Simulation summary

[r2SCAN meta-GGA] TiSi (Pnma), Pt migration by the vacancy mechanism, on Ti's site, paired with a vacancy of Ti, axes b < c < a: Bader charge of Pt (in the lowest state) = -1.10 e, magnetic moment of Pt (in the lowest state) = 0 μB, relaxation volume (in the lowest state) = -2.7 Å³, shortest Pt-Si distance (in the lowest state) = 2.43 Å, shortest Pt-Ti distance (in the lowest state) = 3.15 Å
[r2SCAN on r2SCAN+rVV10 geometries] adsorbate-free Pt (111) facet, surface Pt atom (bonded to H and 9 Pt; level with the adsorbate-free surface's top heavy atom; one of 4 alike) beside reacted SiH3(NiPr2) (split into C6H14NSi (on Pt) and 3 × H (on Pt)), surface concentration Γ = 0.94 nm⁻² (remark: other products may be lower): Bader charge of Pt (ground state) = -0.04 e, Bader charge of Pt (with the core hole, counting its charge) = 0.03 e, range of the initial-state Pt 4f7/2 shifts over the like atoms (highest less lowest) = 0.08 eV
[r2SCAN meta-GGA] Ti2AlC (P63/mmc), Pt on Ti's site: Bader charge of Pt = -1.47 e, magnetic moment of Pt = 0 μB, relaxation volume = -4.8 Å³, shortest Pt-C distance = 2.26 Å, shortest Pt-Al distance = 2.70 Å
[r2SCAN meta-GGA] IrO2 (P42/mnm), Pt diffusion by exchange with a vacancy, Ir-site substitutional–vacancy pair, vacancy also on the Ir site (remark: a structure wasn't relaxed in its final electronic state): Bader charge of Pt (at the transition state) = 1.68 e, magnetic moment of Pt (at the transition state) = 0.01 μB, relaxation volume (at the transition state) = 2.2 Å³, shortest Pt-O distance (at the transition state) = 1.96 Å
[r2SCAN meta-GGA] ScAl (Pm-3m), Pt diffusion by exchange with a vacancy, Al-site substitutional–vacancy pair, vacancy also on the Al site: Bader charge of Pt (in the lowest state) = -2.63 e, magnetic moment of Pt (in the lowest state) = 0 μB, relaxation volume (in the lowest state) = -7.6 Å³, shortest Pt-Sc distance (in the lowest state) = 2.81 Å, shortest Pt-Al distance (in the lowest state) = 3.21 Å
[r2SCAN meta-GGA] MoN (Pnma), added Pt atom, having taken the site of one N, which it pushed off: Bader charge of Pt = -0.91 e, magnetic moment of Pt = 0 μB, relaxation volume = 24.7 Å³, shortest Pt-Mo distance = 2.40 Å, shortest Pt-N distance = 2.72 Å